According to r²SCAN, Ga$_3$AlSb$_4$ in P-43m has a theoretical density of 5.168 g/cm^3, an average nearest-neighbor distance of 2.661 Å, a cell parameter a of 6.148 Å and a mean distance d$_{avg}$ of the 4 nearest atoms from the Sb site of 2.662 Å. At the HSE06 level, CoPdSn2 in P-3m1 (on the lattice of CoCuSn2) shows a theoretical energy band gap of 0.00 eV. According to GGA-PBEsol, CaPt$_3$Cu$_2$ in P6/mmm (remark: without LO-TO splitting) has a highest-frequency Γ mode without LO–TO splitting of 278 cm-1. According to DD-RSH-CAM, calcium indate (CaIn$_2$O$_4$) in Fd-3m ((001) plane strained biaxially by -2.4%) has a theoretical minimum vertical band gap of 4.993 eV. As measured, unstrained CaIn2O4 (Pnma) has a band gap of 3.2 eV (powder, approximate, RuO2-loaded photocatalyst). At the rSCAN level, Sn$_5$STe$_4$ in C2/m shows a cell volume per atom of 30.6 Å³/atom. According to GGA-PBEsol, LiNbIrIn in F-43m (remark: doubtful) has an average high-frequency dielectric constant of 25.03, a lattice thermal conductivity at 300 K, averaged over x, y and z of 11.00 W m-1 K-1, a mean κ$_{lat}$ of the monoisotopic crystal at T = 300 K of 11.04 W m-1 K-1 and an orientationally averaged refractive index in the long-wavelength limit of 5.003. At the HISS level, Y$_2$AgAuTe in P-6m2 (pressure: 3 GPa) shows a DOS within ~0.2 eV of E$_F$ of 0.737 states/eV per atom. According to HSE06, HgGa$_4$As$_4$Se in R3m has a cell volume per atom of 24.0 Å³/atom. At the r²SCAN level, AlGa$_3$N$_2$Sb$_2$ in P3m1 shows a cell volume per atom of 19.0 Å³/atom. According to r²SCAN, RbMgRhCl$_6$ in P312 has a cell parameter a of 6.281 Å, a length of lattice vector c of 7.451 Å, a theoretical density of 2.775 g/cm^3 and an average nearest-neighbor distance of 2.475 Å. According to rVV10, Te$_4$As$_3$PI$_4$ in P3m1 (+0.8% [1-100] uniaxial strain) (remark: without LO-TO splitting) has a highest-frequency Γ mode without LO–TO splitting of 238 cm-1. At the GGA-PBEsol level, Cd$_3$Hg$_3$Se$_2$Te$_4$ in Cm shows a formation energy per atom of -0.30 eV per atom.